Compound  System  Functional  Remark  log10 of the probability of reaction per surface impingement from the gas at 300 °C
decomposition of MoO2Br2* to MoO2Br* + Br* over silicon-terminated Mo3Si(110) with preadsorbed molybdenum (17.7 atoms/nm²)  1.35 nm² cell  harmonic transition-state theory on r2SCAN+rVV10//rev-vdW-DF2  the same calculation in rev-vdW-DF2 missed its lab check on clean surfaces' barriers; may be too fast, as any rise to the separated fragments isn't counted  0.0